Calculated properties

r²SCAN predicts that tetragonal Au12Ca in I4/mmm, #139 has a Vzz(Ca) of 0.74 ×10²¹ V/m², a ηQ(Ca) of 0.00, a magnitude of CQ(Ca) of 0.728 MHz and a highest Ca NQR frequency of 0.156 MHz. r²SCAN gives Sr2Cu4GaSi3 in P-4m2 an unscreened free-electron (Drude) plasma energy of 5.67 eV, a minimum Drude plasma frequency over polarization directions of 5.19 eV, a ħω of the lowest plasmon of 14.05 eV, a −ε1/ε2 at 633 nm of 0.81, a solar absorptance of an opaque sample of 36 % and a daylight transmission at 10 nm thickness of 41 %. HSE06 gives triclinic Cl6K2PbV in P-1, #2 a calculated smallest direct gap of 3.63 eV and a calculated band gap with SOC of 2.91 eV. HSE06 predicts that dorallcharite (Fe3H6O14S2Tl) has a calculated band gap of 2.73 eV. r²SCAN predicts that rhombohedral O16Sr2Zr7 in R-3, #148 has an electron effective mass m* of 3.60 m₀. r²SCAN predicts that monoclinic AgRhSr4 in C2/c, #15 has a formation energy of -0.20 eV atom⁻¹. r2SCAN + SOC gives cubic AlFe4Zr in F-43m, #216 a spin magnetisation of 1.06 T. r2SCAN+rVV10 predicts that tetragonal Ba2Bi5Pd in I4mm, #107 has a calculated band gap of 0.00 eV. r²SCAN gives TiFe6Ge6 in P6/mmm a product of resistivity and electron mean free path along the least favourable axis of 213 ×10⁻¹⁶ Ω m². r2SCAN+rVV10 predicts that C11H12N2O2 in P-1 has an occupation n_2p per N atom of 2.8 and a mean energy of the filled nitrogen 2p states measured from the valence band edge of -5.73 eV. r²SCAN predicts that tetragonal Ag3Ga4La2Zn in P-4m2, #115 has a real dielectric function ε1(633 nm) of -5.5 and an imaginary dielectric function ε2(633 nm) of 17. r²SCAN predicts that trigonal CoP8W in P-31c, #163 has a product of resistivity and electron mean free path along the least favourable axis of 35.8 ×10⁻¹⁶ Ω m².